DFT results

formula & symmetry & system & method & remark & result & experimental value \\
\hline
CoSi$_{2}$ & - & (111) thin film, ~12 Å thick & WC & - & density of states within about 0.2 eV of the Fermi energy 0.531 states/eV per atom & - \\
TiTaRu2 & P4/mmm & (110) surface, 6.6 Å film & DFT-PBEsol & - & density of states within about 0.2 eV of the Fermi energy 0.790 states/eV per atom & - \\
ordered Mg$_{0.5}$Zn$_{0.5}$(001) & C2/m & 4.6 Å thick film & DFT-PBE & - & density of states within about 0.2 eV of the Fermi energy 0.493 states/eV per atom & - \\
TaW2 & - & (001) film, about 14 Å thick ({110} on the underlying cubic axes) & DFT-PBEsol & - & density of states within about 0.2 eV of the Fermi energy 0.607 states/eV per atom & - \\
C54 TiSi$_{2}$(001) & Fddd & 4.3 Å thick film & DFT (LDA) & - & density of states within about 0.2 eV of the Fermi energy 0.810 states/eV per atom & - \\
Au$_{4}$Ag(001) & C2/m & 12.3 Å thick film & PBE+D3 & - & density of states within about 0.2 eV of the Fermi energy 0.289 states/eV per atom & - \\
CdI2-type PtSe$_{2}$ & - & isolated sheet, 4-layer slab & DFT-PBE & doubtful & density of states within about 0.2 eV of the Fermi energy 0.196 states/eV per atom & - \\
NbSe$_{2}$ & P6$_{3}$/mmc & isolated sheet, 3-layer slab & rev-vdW-DF2 & - & density of states within about 0.2 eV of the Fermi energy 0.901 states/eV per atom & - \\
MoP2 & Cmc21 & (010) surface, 16.7 Å film & DFT (r2SCAN) & - & density of states within about 0.2 eV of the Fermi energy 0.213 states/eV per atom & - \\
3R-TaS$_{2}$ & R3m & isolated sheet, 4-layer slab & revPBE & - & density of states within about 0.2 eV of the Fermi energy 0.719 states/eV per atom & - \\
ordered W$_{0.5}$Mo$_{0.5}$Si$_{2}$(100) & Cmmm & 4.6 Å thick film & DFT-PBE & - & density of states within about 0.2 eV of the Fermi energy 0.727 states/eV per atom & - \\
FeNiB$_{2}$ & - & (010) thin film, ca. 9 Å thick, in the ordered crystal's own setting, outermost Fe sites occupied by Mn & DFT-PBEsol & - & density of states within about 0.2 eV of the Fermi energy 0.445 states/eV per atom; spin polarization P close to the Fermi level -15.61 %; largest atomic spin magnetic moment 1.832 μB & - \\
Co(111) & Fm-3m & 4.0 Å thick film & DFT-PBE & - & density of states within about 0.2 eV of the Fermi energy 0.754 states/eV per atom; spin polarization P close to the Fermi level -57.63 %; largest atomic spin magnetic moment 1.738 μB & - \\
B27-TiB(001) & - & 6.7 Å thick film & DFT-PBE & - & density of states within about 0.2 eV of the Fermi energy 0.768 states/eV per atom & - \\
tetragonal Pt$_{2}$Si & - & - & DFT (r2SCAN) & - & density of states within about 0.2 eV of the Fermi energy 0.240 states/eV per atom; mean carrier speed at the Fermi energy 11.14 10⁵ m/s & - \\
ordered NbAs$_{0.5}$P$_{0.5}$(010) & Imm2 & 6.9 Å thick film & optB88-vdW & - & density of states within about 0.2 eV of the Fermi energy 0.608 states/eV per atom & - \\
RhPtAl$_{2}$ & P4/mmm & - & DFT (r2SCAN) & - & density of states within about 0.2 eV of the Fermi energy 0.394 states/eV per atom; mean carrier speed at the Fermi energy 6.293 10⁵ m/s & - \\
IrSi2 & Fm-3m & (111) surface, 16.4 Å film & DFT (LDA) & - & density of states within about 0.2 eV of the Fermi energy 0.430 states/eV per atom & - \\
TaW$_{5}$(100) & P2/m & 8.2 Å thick film & DFT (LDA) & - & density of states within about 0.2 eV of the Fermi energy 0.836 states/eV per atom & - \\
4Hc-TaSe2 & P63mc & sheet, 3 layers & PBE+D3(BJ) & - & density of states within about 0.2 eV of the Fermi energy 0.778 states/eV per atom & - \\
ScHfSi & P63/mmc & - & optB88-vdW & - & density of states within about 0.2 eV of the Fermi energy 0.968 states/eV per atom & - \\
In$_{2}$AuSb$_{3}$(010) & Imm2 & 7.0 Å thick film & r2SCAN+rVV10 & - & density of states within about 0.2 eV of the Fermi energy 0.926 states/eV per atom & - \\
TaN & - & (10-10) thin film, ca. 8 Å thick, outermost tantalum exchanged for niobium & DFT-PBE & - & density of states within about 0.2 eV of the Fermi energy 0.426 states/eV per atom & - \\
SnSb & - & (100) film, about 15 Å thick, with Pb for the outermost Sn & DFT-PBEsol & doubtful: the average over energy may be far from the value at the Fermi level itself, and can even change the other way & density of states within about 0.2 eV of the Fermi energy 0.446 states/eV per atom & - \\
CoNiSi$_{4}$(11-20) & R-3m & 7.5 Å thick film & DFT (LDA) & doubtful & density of states within about 0.2 eV of the Fermi energy 0.375 states/eV per atom & - \\
HfTiVN$_{3}$(11-20) & P3m1 & 9.2 Å thick film & r2SCAN+rVV10 & doubtful & density of states within about 0.2 eV of the Fermi energy 0.461 states/eV per atom & - \\
umangite (Cu$_{3}$Se$_{2}$) & - & - & DFT (r2SCAN) & - & density of states within about 0.2 eV of the Fermi energy 0.823 states/eV per atom & - \\
TiVSi4 & P21/m & (010) surface, 5.3 Å film & DFT-PBEsol & - & density of states within about 0.2 eV of the Fermi energy 0.593 states/eV per atom & - \\
AuCu$_{5}$ & - & (001) thin film, roughly 13 Å in thickness, a {111} face of the cubic parent, outermost copper substituted with zinc & DFT (LDA) & doubtful & density of states within about 0.2 eV of the Fermi energy 0.358 states/eV per atom & - \\
B20 MnSi & - & - & DFT (LDA) & - & density of states within about 0.2 eV of the Fermi energy 0.655 states/eV per atom; spin polarization P close to the Fermi level -42.36 %; largest atomic spin magnetic moment 1.060 μB & ordered moment 0.4 μB (cubic B20, for Mn, helimagnetic ordered state) \\
ZrTaB$_{2}$(10-10) & R-3m & 5.8 Å thick film & DFT-PBE & - & density of states within about 0.2 eV of the Fermi energy 0.654 states/eV per atom & - \\
ReFe$_{3}$ & - & (0001) thin film, ~10 Å thick ({0001} of the parent hexagonal lattice) & DFT-PBE & doubtful & density of states within about 0.2 eV of the Fermi energy 1.319 states/eV per atom & - \\